Computed values

When CoSrSbO5 (No. 15) is calculated with r2SCAN+U, the size of the spin moment per cobalt atom with spin-orbit interaction included is 2.85 μ_B. We ran r2SCAN+rVV10 on K2ReI2Br4 (C2/m) and found that its size of the spin moment per rhenium atom with spin-orbit interaction included is 1.92 μ_B. We ran r2SCAN on TiTa2Fe3 intermetallic (No. 123) and found that its size of the spin moment per titanium atom with spin-orbit interaction included is 0.67 μ_B, its size of the spin moment per tantalum atom with spin-orbit interaction included is 0.33 μ_B and its total spin magnetization with SOC is 2.14 μB per formula unit. We ran r2SCAN on Fe2Pd7Pt2 intermetallic (No. 2) and found that its size of the spin moment per iron atom with spin-orbit interaction included is 3.52 μ_B, its size of the spin moment per palladium atom with spin-orbit interaction included is 0.30 μ_B, its size of the spin moment per platinum atom with spin-orbit interaction included is 0.40 μ_B and its total spin magnetization with SOC is 9.63 μB per formula unit. When iron tantalum selenide (FeTaSe4) (No. 31) is calculated with r2SCAN+rVV10, the size of the spin moment per iron atom with spin-orbit interaction included is 1.42 μ_B. When Pd4Pt4Au intermetallic (No. 139) is calculated with r2SCAN, the size of the spin moment per palladium atom with spin-orbit interaction included is 0.00 μ_B, the size of the spin moment per platinum atom with spin-orbit interaction included is 0.00 μ_B and the total spin magnetization with SOC is 0.00 μB per formula unit. We ran r2SCAN+U on Np2ClF6 (No. 71) and found that its size of the spin moment per neptunium atom with spin-orbit interaction included is 2.90 μ_B and its total spin magnetization with SOC is 6.74 μB per formula unit. When PbFeBr5 (C2/c) is calculated with r2SCAN+U+rVV10, the size of the spin moment per iron atom with spin-orbit interaction included is 3.88 μ_B. When thallium copper gallium fluoride (TlCuGaF6) (No. 5) is calculated with r2SCAN, the size of the spin moment per copper atom with spin-orbit interaction included is 0.78 μ_B and the total spin magnetization with SOC is 1.00 μB per formula unit. When lead copper manganese chloride (PbCuMn2Cl8) (No. 65) is calculated with r2SCAN+U+rVV10, the size of the spin moment per copper atom with spin-orbit interaction included is 0.55 μ_B and the size of the spin moment per manganese atom with spin-orbit interaction included is 4.44 μ_B. We ran r2SCAN on Mg2MnAu9 intermetallic (No. 123) and found that its size of the spin moment per manganese atom with spin-orbit interaction included is 4.39 μ_B. We ran r2SCAN+U on BiFe2GaO6 (C2/c) and found that its size of the spin moment per iron atom with spin-orbit interaction included is 3.82 μ_B. We ran r2SCAN on Mn2Th3N6 (I4/mmm) and found that its size of the spin moment per manganese atom with spin-orbit interaction included is 2.66 μ_B. When ScHfCoRh (F-43m) is calculated with r2SCAN, the size of the spin moment per hafnium atom with spin-orbit interaction included is 0.15 μ_B, the size of the spin moment per cobalt atom with spin-orbit interaction included is 1.45 μ_B, the size of the spin moment per rhodium atom with spin-orbit interaction included is 0.30 μ_B and the total spin magnetization with SOC is 1.04 μB per formula unit. When lanthanum hafnium cobalt boride (LaHfCo6B4) (No. 47) is calculated with r2SCAN, the size of the spin moment per cobalt atom with spin-orbit interaction included is 0.63 μ_B. We ran r2SCAN+U on Ni2HfSnO6 (R3) and found that its size of the spin moment per nickel atom with spin-orbit interaction included is 1.68 μ_B. We ran r2SCAN on Cm2Ni2Cu (No. 71) and found that its Cm spin moment magnitude (with SOC) is 6.59 μ_B. We ran r2SCAN+U on cerium manganese plutonium oxide (CeMnPuO6) (No. 102) and found that its size of the spin moment per manganese atom with spin-orbit interaction included is 3.39 μ_B, its size of the spin moment per plutonium atom with spin-orbit interaction included is 2.55 μ_B and its total spin magnetization with SOC is 6.84 μB per formula unit. When Pb2Cu3B4O11 (P2/c) is calculated with r2SCAN+U, the size of the spin moment per copper atom with spin-orbit interaction included is 0.70 μ_B and the total spin magnetization with SOC is 1.00 μB per formula unit. When NbV2Pt intermetallic (No. 131) is calculated with r2SCAN, the size of the spin moment per vanadium atom with spin-orbit interaction included is 1.11 μ_B. We ran r2SCAN on Pd2Ni2VHf2As4 (No. 6) and found that its size of the spin moment per vanadium atom with spin-orbit interaction included is 1.69 μ_B. When Hf3VRu4 (P4/mmm) is calculated with r2SCAN, the size of the spin moment per vanadium atom with spin-orbit interaction included is 1.07 μ_B. When sodium tungsten hydride (Na3WH8) (No. 121) is calculated with r2SCAN, the size of the spin moment per tungsten atom with spin-orbit interaction included is 0.27 μ_B. When CuZrI6 (C2) is calculated with r2SCAN+rVV10, the size of the spin moment per copper atom with spin-orbit interaction included is 0.32 μ_B.